Simulation summary

r2SCAN+rVV10 gives a rock-salt BaO supercell with 4 of its 16 Ba atoms replaced by Ca (single stress-free SQS cell, P1, axes apc ≤ bpc ≤ cpc) (remark: this method missed its lab check; the cell is polar, so this may be a frozen ferroelectric's response) a frequency of the soft mode polarized along a of 49 1/cm, an ω_soft (E ∥ b) of 62 1/cm, a frequency of the c-polarised soft phonon of 125 1/cm, a ratio of the soft-mode dielectric strength to the ionic permittivity along a of 0.21, a relative weight of the soft mode in the phonon part of the permittivity (E ∥ b) of 0.14 and a soft-mode share of the c-axis lattice permittivity of 0.31.
GGA-PBEsol gives anatase TiO2 with 4 Sb for Ti and 1 Ti vacancy in 16 formula units (lowest arrangement found, stress-free, space group P1, the ideal anatase cell's axes a ≤ b) (remark: the same calculation in r2SCAN+rVV10 missed its lab check) a frequency of the soft mode polarized along a of 144 1/cm, an ω_soft (E ∥ b) of 89 1/cm, a frequency of the c-polarised soft phonon of 322 1/cm, a ratio of the soft-mode dielectric strength to the ionic permittivity along a of 0.16, a relative weight of the soft mode in the phonon part of the permittivity (E ∥ b) of 0.13 and a soft-mode share of the c-axis lattice permittivity of 0.11.